Computed values

At the r2SCAN+rVV10 with HSE06 band edges level, R-3m SmSI(0001) on P-31m InSiTe3(0001) (remark: 4f levels left out) shows a ΔE_v (SmSI relative to InSiTe₃) of -1.26 eV and a ΔE_c (SmSI relative to InSiTe₃) of 1.05 eV.
At the r2SCAN+rVV10 with HSE06 band edges level, the MgO(100) (Fm-3m)/BaAgP(10-10) (P6₃/mmc) heterojunction shows a ΔE_v (MgO relative to BaAgP) of -3.15 eV and a ΔE_c (MgO relative to BaAgP) of 2.81 eV.